rev-vdW-DF2 run on atomic hydrogen bound to Ru(0001) in the presence of 2.5 preadsorbed Cp ligands per nm², A = 1.59 nm² finished: d(H_ads–Ru_surf), shortest = 1.91 Å
r2SCAN with HSE06 band edges run on ordered Ga₀.₁₂₅Al₀.₈₇₅N [Cm], Ta dopant on an Al site, ordered alloy, Wyckoff position 4b, coordinated by 4 N at an average distance of 1.89 Å (remark: spin-orbit coupling matters here, and is left out; less sure for a partly filled d or f shell; the host's gap may be too narrow) finished: (+2/+1) charge transition level above the VBM = 3.39 eV, (+2/+1) charge transition level below the CBM = 1.84 eV, (+1/0) charge transition level above the VBM = 4.08 eV, (+1/0) charge transition level below the CBM = 1.14 eV
B2GP-PLYP-D3(BJ)//ωB97X-D3(BJ) run on ionizing electron–Y(OH)₂ collision in the gas phase that yields the Y(OH) cation, a neutral OH fragment and 2 free electrons (remark: not checked against measurements) finished: thermochemical threshold at 0 K = 11.05 eV
LAK on r2SCAN geometries run on glassy InGaZnO₄, O atom (bonded to 1 In, 1 Ga and 2 Zn; 2.78 Å from the defect) at an O vacancy holding one H (charge -1; as H on metal; the missing O was bonded to 2 In and 2 Zn; nearest metals Zn at 1.6 Å, Zn at 2.2 Å, In at 2.3 Å, In at 2.6 Å and Zn at 3.1 Å) (remark: such values missed their lab check; a learned potential made the glass; it may ionize in a larger cell; metals trap two of the electrons, and in HSE06 such forms are almost never as stable as charge +1; includes a lasting rearrangement of the glass; the sign means little, as η is near 1) finished: C_Q(¹⁷O) = -2.63 MHz
HSE06+D3(BJ) run on O dangling bond (back-bonded to two Hf atoms) with added H near the amorphous HfO₂/monolayer WSe₂ interface, 1.4 Å deep in a-HfO₂, measured from interface 2 (remark: one site in one model; a lower structure may be missing; not checked against measurements) finished: binding energy of H relative to a free H atom (positive if bound), charge state 0 before and after binding = 5.40 eV, binding energy (positive if bound) relative to a free H atom (Fermi level at the VBM of monolayer WSe2) = 4.24 eV, binding energy (positive if bound) relative to a free H atom (Fermi level at mid-gap of monolayer WSe2) = 3.37 eV, binding energy (positive if bound) relative to a free H atom (Fermi level at the CBM of monolayer WSe2) = 2.49 eV
HSE06 run on SiO₂ film on the Si(001) substrate in model 3, Si atom (bonded to 3 O at 1.62 to 1.64 Å and 1 Si at 2.43 Å; 5.8 Å from the defect's centre; 1.4 Å into the amorphous SiO2 from the interface) at a regular Si-Si bond with added H (charge +1; 1.1 Å into the Si from the interface) in a stack (remark: one small model of the interface; the named bond stays whole, and another breaks) finished: ground-state IAO charge of Si = 1.50 e
harmonic transition-state theory on r2SCAN+rVV10//rev-vdW-DF2 run on W(CO)₅* dissociation to W(CO)₄* + CO* on Si-terminated WSi₂(112) (tetragonal phase) (remark: the same calculation in rev-vdW-DF2 missed its lab check on barriers) finished: log10 of the rate constant of the forward reaction in s⁻¹ at 200 °C = 5.0, log10 of the rate constant of the forward reaction in s⁻¹ at 300 °C = 6.5, log10 of the rate constant of the forward reaction in s⁻¹ at 400 °C = 7.5, log₁₀(k_−1/s⁻¹), reverse step, per site with θ = 1 for each reacting adsorbate, T = 300 °C = 3.7
r2SCAN with semicore states run on indium zinc oxide (amorphous, 1 In per 1 Zn), In atom (bonded to 6 O at 2.09 to 2.48 Å), quenched sample no. 2, free of defects (remark: such values missed their lab check, which had only other elements; a learned potential made the glass) finished: ¹¹⁵In quadrupolar coupling constant C_Q = 347 MHz
HSE06 on r2SCAN+rVV10 geometries run on Sn-doped rutile TiO₂ (1 Sn replacing Ti in 8 formula units), coherent (110) epilayer on IrO₂ substrate, SG P1 (remark: not checked against measurements) finished: computed electronic band gap = 3.7 eV
r2SCAN+rVV10 run on dried non-crystalline SiO₂ featuring exposed, strained Si sites and free OH groups at an areal density of 1.4 nm⁻², reaction [C2H6N]* + MoO2Cl2 → Cl* + [C2H6N]MoO2Cl at a full inhibitor layer of (dimethylamino)trimethylsilane (bound by SiMe3(NMe2) → SiC3H9* + C2H6N*; 0.7 per nm²), supercell area of 1.45 nm² (remark: not checked against measurements; one patch of a glass that a learned potential made; the slab has a lower form) finished: ΔETS (vs. separated reactants) = 1.08 eV, ΔE‡ (from the adsorbed state) = 1.95 eV, energy of the adsorbed products relative to the separated reactants = -0.67 eV, reaction energy including product desorption, relative to the separated reactants = 0.05 eV
r2SCAN+rVV10 run on hydroxylated α-Al₂O₃(0001) (15.3 bridging OH per nm²) with adsorbed AlI₃, adsorbed without dissociation, 0.73/nm² (remark: not checked against measurements; counts from the monomer, though the vapour can be largely dimers) finished: energy of adsorption, negative when adsorption is favorable = -3.02 eV
r²SCAN run on LaPd₂Si₂ [I4/mmm] (remark: not checked against measurements) finished: area fraction of open FS sheets = 74 %, contribution of closed hole sheets to the total Fermi surface area = 26 %
r2SCAN+rVV10 run on otherwise H-covered Si(110), band of the bend of GeH bonded to Ge and two Si (2 modes per cell) at the reacting site before the step GeH3* → GeH* + H2(g) (at two bonded surface atoms (Ge-GeH3 and Ge-H)), 1.3 nm² cell (remark: not checked against measurements; this method's intensities are noisy on Si and Ge, and weak ones by twofold or more) finished: surface-normal component of the infrared intensity per cell = 1.2 km/mol
rev-vdW-DF2//r2SCAN+rVV10 run on unpassivated TiN(100) surface, reaction Ru(dmbd)(CO)3 → Ru(dmbd)(CO)2* + CO* (dissociative adsorption; dmbd = 2,3-dimethylbutadiene), surface supercell of 1.16 nm² (remark: r2SCAN+rVV10 missed its lab check on barriers) finished: transition-state energy relative to the adsorbed state = 0.70 eV, relative energy of the transition state (zero = separated reactants) = -0.56 eV, max(Ej − Ei) over all states i and later states j of the reaction path = 0.70 eV
HSE06 ΔSCF on r2SCAN+rVV10 geometries run on bare monoclinic-phase HfO₂ (1̄11) substrate, surface Hf atom (bonded to 6 O, and to F of the adsorbate; 1.3 Å below the adsorbate-free surface's top heavy atom; one of 2 alike) beside intact adsorbed WF6, adsorbed at a surface density of 0.76 × 10¹⁴ per cm² (remark: its lab check passed, but had no case like this; its calibration, in a metal, may not carry over; at best metastable, as a reacted form is lower; less sure for a transition metal in a compound) finished: Hf 4f7/2 binding energy (referenced to the vacuum level of the adsorbate-free surface, calibrated to one measured line) = 21.72 eV
HSE06 at r2SCAN's lattice run on hafnon (HfO₄Si), F dopant on an O site, Cs geometry, charge q = +1 finished: F–Si bond length at the defect = 1.671 Å
LAK on r2SCAN geometries run on amorphous In-Ga-Zn-O (In:Ga:Zn = 3:1:1), In atom (bonded to 5 O; 3.76 Å from the defect) at interstitial H (charge -1; as H on metal; nearest metals In at 1.8 Å, Ga at 1.8 Å, In at 3.1 Å, Ga at 3.1 Å and In at 3.4 Å) (remark: such values missed their lab check, which had only other elements; a learned potential made the glass; usually not the lowest form at this charge) finished: ¹¹⁵In quadrupolar coupling constant C_Q = 179 MHz
HISS run on monoclinic O₂Zr [P2₁/c], W dopant on a Zr site, spin state with total moment 2 μB for defect charge 0 and 3 μB for defect charge -1 (remark: such values missed their lab check) finished: structural relaxation energy of the q = 0 state from the atomic positions of the q = -1 state = 1.42 eV, dimensionless Huang–Rhys coupling constant S for the defect relaxing in charge state 0 from its charge -1 geometry = 37, ħω_eff, charge state q = 0, along the 0/-1 configuration coordinate = 34 meV, ħω_eff, charge state q = -1, along the 0/-1 configuration coordinate = 27 meV
r2SCAN+rVV10 run on one Bi atom on suspended single-layer 1T-TiS₂ with a closest-spaced pair of V_S, one per face, landing site, 46 atoms in the sheet supercell finished: Φ (atom side) = 5.43 eV
collision-limit rate theory on CCSD(T)//ωB97X-D3(BJ) run on the gas-phase ligand exchange CuI + AlCl3 → CuCl + AlCl2I (remark: not checked against measurements; no saddle was found, and the real rate may be far lower; the pair may be trapped as a complex) finished: log10 rate constant (upper bound, cm3 molecule-1 s-1, 100 °C, high-P limit) = -16.5, log10 rate constant (upper bound, cm3 molecule-1 s-1, 200 °C, high-P limit) = -14.9, log10 rate constant (upper bound, cm3 molecule-1 s-1, 300 °C, high-P limit) = -13.9, log10 rate constant (upper bound, cm3 molecule-1 s-1, 400 °C, high-P limit) = -13.1
a collision-limit estimate on ωB97M-V//PBE0-D3(BJ) run on gas-phase reaction MoCl5(NH2) → MoCl5 + NH2 (remark: not checked against measurements; unsure, as CCSD(T) disagrees) finished: upper-limit estimate of log10(k∞ / s⁻¹) at T = 200 °C = 4.6, upper-limit estimate of log10(k∞ / s⁻¹) at T = 300 °C = 7.0, upper-limit estimate of log10(k∞ / s⁻¹) at T = 400 °C = 8.6
PBEsol run on W at the Mo/TiN coincidence phase boundary, (110) plane of Mo against the Ti-terminated (111) plane of TiN, one impurity atom per 0.98 nm², near-coincidence match of 14:13 surface cells, in-plane rotation 0.8°, misfit accommodated by straining TiN 0.2% and -2.7% (remark: not checked against measurements; an idealized interface, with no sites tried inside the TiN) finished: energy change on moving the solute from a substitutional site in bulk Mo to the most stable segregation site = 0.01 eV
binary-encounter-Bethe (BEB) theory on Hartree-Fock orbitals with an ωB97M-V threshold run on gaseous CoF3, name: cobalt trifluoride (remark: not checked against measurements; Hartree-Fock's electronic state may differ from DFT's) finished: total cross section for ionization by electron impact at 200 eV = 5.12 Å², total cross section for ionization by electron impact at 500 eV = 3.59 Å², total cross section for ionization by electron impact at 1000 eV = 2.35 Å²
ωB97M-V//r2SCAN+rVV10 run on otherwise H-covered GaN(0001)-(2×2) N-adatom surface, reaction NH2* + H* → NH3(g) (recombinative desorption) at an adatom and the nearest rest atom (N-H and Ga-NH2), surface supercell of 1.05 nm² (remark: not checked against measurements) finished: reaction energy to the separated products = 3.35 eV, ΔE_rxn (adsorbed products, before desorption) = 1.78 eV, E_des of the gaseous product = 1.57 eV
RPBE run on (325̄4) twin boundary in WC-type TaN (remark: not checked against measurements) finished: grain-boundary energy, γGB = 2.716 J/m^2
r2SCAN+rVV10 run on Gd,Ga-codoped polar orthorhombic (Pca2_1) ZrO₂ with Gd on 6.25% and Ga on 6.25% of the cation sites and compensating vacancies on 3.12% of the O sites, fully relaxed (zero stress), one Zr₂₈Gd₂Ga₂O₆₂ SQS realization, single ferroelectric domain, Voigt axes 1 ∥ long lattice vector and 3 ∥ P counted from fluorite (remark: not checked against measurements) finished: C11 = 301 GPa, C22 = 293 GPa, C33 = 365 GPa, C23 = 118 GPa, C13 = 99 GPa, C12 = 124 GPa
r2SCAN-D4//PBE0-D3(BJ) run on gas-phase reaction AlH2(OMe) → AlH3 + HCHO (remark: not checked against measurements) finished: reaction enthalpy ΔHr at T = 298 K = 231.8 kJ/mol
LAK on r2SCAN geometries run on amorphous In-Ga-Zn-O (In:Ga:Zn = 1:1:4), O atom (bonded to 4 Zn; 3.90 Å from the defect) at interstitial H (charge +1; as a hydroxyl; nearest metals Zn at 2.4 Å, Zn at 2.4 Å, Zn at 2.5 Å, Zn at 2.7 Å and Zn at 2.8 Å) (remark: such values missed their lab check; a learned potential made the glass) finished: C_Q(¹⁷O) = 2.57 MHz
B2GP-PLYP-D3(BJ)//ωB97X-D3(BJ) run on gas-phase dissociative electron attachment e⁻ + HfEt(NMe2) → Hf(NMe2) + C2H5⁻ (remark: not checked against measurements; the spin-orbit correction may lower a closed shell slightly too much) finished: thermochemical threshold at 0 K = 3.15 eV
PBE0-D3(BJ)//ωB97X-D3(BJ) run on dipolar dissociation (DD) channel e⁻ + GaCl₂(NH₃) → Cl⁻ + [GaCl(NH₃)]⁺ + e⁻ (gas phase) (remark: not checked against measurements) finished: thermochemical threshold at 0 K = 7.11 eV
harmonic transition-state theory on optB88-vdW//rev-vdW-DF2 run on SiF₃I* dissociation into SiF₃* and I* on the Si-terminated C49-TiSi₂(021) surface (a < c < b) (remark: the same calculation in rev-vdW-DF2 missed its lab check on barriers) finished: log10 of the rate constant of the forward reaction in s⁻¹ at 200 °C = 9.2, log10 of the rate constant of the forward reaction in s⁻¹ at 300 °C = 9.7, log10 of the rate constant of the forward reaction in s⁻¹ at 400 °C = 10.1, log₁₀(k_−1/s⁻¹), reverse step, per site with θ = 1 for each reacting adsorbate, T = 300 °C = -2.0, log10 of the reactive sticking coefficient at 300 °C = -3.3
r2SCAN with HSE06 band edges run on AlAs, Bi dopant on an As site, μ_Bi − μ_Bi(elemental) = 0 eV, μ_As − μ_As(elemental) = 0 eV (remark: not checked against measurements) finished: formation energy at the VBM for charge state 0 = 1.79 eV, defect formation enthalpy with the Fermi energy at midgap = 1.79 eV